We ran HSE06 on Ti on Hf's site next to a vacancy of Hf in HfSiO4 (I41/amd) (in its lowest form at each charge) (remark: not checked against measurements) and found that its change in formation energy at a hydrostatic volume change of -1.5% (charge 0) is -98 meV, its change in formation energy at a hydrostatic volume change of +1.5% (charge 0) is 17 meV, its change in formation energy at -2% biaxial strain in the (001) plane (charge 0) is -456 meV, its change in formation energy at +2% biaxial strain in the (001) plane (charge 0) is -109 meV, its change in formation energy at -1% strain under uniaxial stress along [100] in the most favourable orientation (charge 0) is -76 meV and its change in formation energy at +1% strain under uniaxial stress along [100] in the most favourable orientation (charge 0) is 6 meV.